DFT results

GGA-PBEsol run on ordered Ta0.5Nb0.5W (No. 10), -3% uniaxial strain along [100] finished: average volume per atom = 16.3 Å^3/atom
GGA-PBEsol run on SrV2P4O14 (P-1), +0.75% uniaxial strain along [010] finished: average volume per atom = 12.2 Å^3/atom
PET-OMAD-S (machine-learned potential) run on IrPb (No. 166) finished: E_f = 0.61 eV atom⁻¹
SevenNet-0 (machine-learned potential) run on ZrHf5N6 (No. 12) (remark: without LO-TO splitting) finished: highest-frequency Γ mode without LO–TO splitting = 478 cm-1
GGA-PBEsol run on B20 manganese monosilicide (No. 198), +2% uniaxial strain along [110] finished: N(E) within ~0.2 eV of EF = 0.671 states/eV per atom, spin polarization near EF = -47.26 %, highest spin moment of any atom = 1.057 Bohr magnetons; vs experiment: unstrained MnSi (cubic B20, P213): ordered moment 0.4 μB (for Mn, helimagnetic ordered state)
GGA-PBEsol run on lead zirconate (No. 62) finished: E_f = -2.57 eV atom⁻¹
GGA-PBEsol run on Li2TaNbO6 (R-3), -1.2% uniaxial strain along [0001] (remark: doubtful) finished: reciprocal of the direction-averaged inverse hole effective mass = 1.663 m0
DFT-LDA run on cubic diamond (carbon), -1.5% uniaxial strain along [110] (remark: without LO-TO splitting) finished: highest-frequency Γ mode without LO–TO splitting = 1361 cm-1; vs experiment: unstrained C (diamond, Fd-3m): highest zone-centre phonon 1332 cm⁻¹ (single crystal, T2g, Raman)
r²SCAN run on ScCo4Si (No. 187) (remark: doubtful: it includes the strain energy of another functional's geometry) finished: E_f = -0.32 eV atom⁻¹
PET-OMat-S (machine-learned potential) run on NbW2 (No. 164) finished: E_f = -0.05 eV atom⁻¹
DFT-LDA run on HfTaSi4 (No. 22) finished: average volume per atom = 14.7 Å^3/atom
PBE+U run on BaCuF4 (No. 36) finished: magnetic moment = 0.17 μB per atom
vdW-DF run on In2Ga2SSe3 (P3m1), -1% biaxial strain in the (0001) plane finished: reciprocal of the direction-averaged inverse hole effective mass = 0.271 m0
SevenNet-l3i5 (machine-learned potential) run on Ag3Co3Sn2 (No. 160) (remark: without LO-TO splitting) finished: highest-frequency Γ mode without LO–TO splitting = 194 cm-1
RPBE run on Cs2PbS3 (No. 63) finished: electron effective mass = 0.90 m0
GGA-PBE run on CaCu2O2 (No. 141), +0.75% shear strain between [110] and [001] (remark: doubtful: the cell may not be fully relaxed) finished: theoretical Eg = 1.51 eV
r²SCAN run on 4H-GeC (P63mc), +1% biaxial strain in the (0001) plane finished: lowest optical phonon frequency at Γ (imaginary shown as negative) = 123.4 cm-1
r²SCAN run on Ag5CuSn2 (No. 25), -3% biaxial strain in the (100) plane, other dimensions held finished: N(E) within ~0.2 eV of EF = 0.261 states/eV per atom
PET-OMat-S (machine-learned potential) run on ordered AgCl0.8Br0.2 (No. 139) finished: incompressibility = 41 GPa
GGA-PBE run on Ga2AlSbAs2 (P3m1), -3% uniaxial strain along [11-20] finished: lowest optical phonon frequency at Γ (imaginary shown as negative) = 46.64 cm-1
GGA-PBE run on In3Ga3WO12 (No. 146) finished: electron effective mass = 0.26 m0
GGA-PBEsol run on Be3Mn (No. 221) finished: lowest optical phonon frequency at Γ (imaginary shown as negative) = 478.4 cm-1
GGA-PBE run on TiVO4 (Cm) finished: highest spin moment of any atom = 0.723 Bohr magnetons
GGA-PBE run on LiFeSi2 (No. 63) finished: N(E) within ~0.2 eV of EF = 0.531 states/eV per atom